{"compound": "BiZrCl2", "space_group": "P-1", "method": "r2SCAN+rVV10", "formation energy [eV per atom]": -1.47}
{"compound": "CdMnCrS₄ (cadmium manganese chromium sulfide)", "space_group": "Imma", "method": "r2SCAN meta-GGA", "formation energy [eV per atom]": -0.92}
{"compound": "intermetallic Sr₃Zn₂In₂", "space_group": "C2/m", "method": "r2SCAN meta-GGA", "formation energy [eV per atom]": -0.40}
{"compound": "Tl2Mn2ZrSe4", "space_group": "C2/m", "method": "r2SCAN meta-GGA", "formation energy [eV per atom]": -0.90}
{"compound": "intermetallic SrAu₄Bi", "space_group": "F-43m", "method": "r2SCAN meta-GGA", "formation energy [eV per atom]": -0.44}
{"compound": "intermetallic Co₂Pd₅Pt₅", "space_group": "C2/m", "method": "r2SCAN meta-GGA", "formation energy [eV per atom]": -0.07}
{"compound": "Sb(CH₃)(N₃)₂", "space_group": "P-1", "method": "r2SCAN+rVV10", "formation energy [eV per atom]": 0.30}
{"compound": "Nb₃Ag₂TeS₆", "space_group": "Amm2", "method": "r2SCAN meta-GGA", "formation energy [eV per atom]": -0.97}
{"compound": "Rb2TlScBr6", "space_group": "R-3", "method": "r2SCAN+rVV10", "formation energy [eV per atom]": -1.78}
{"compound": "intermetallic YHf", "space_group": "P-6m2", "method": "r2SCAN meta-GGA", "formation energy [eV per atom]": 0.20}
{"compound": "Tl₃NpTi₂Te₆ (thallium neptunium titanium telluride)", "space_group": "C2/m", "method": "r2SCAN+rVV10", "formation energy [eV per atom]": -0.75}
{"compound": "RbNaGe2As2", "space_group": "P3m1", "method": "r2SCAN+rVV10", "formation energy [eV per atom]": -0.36}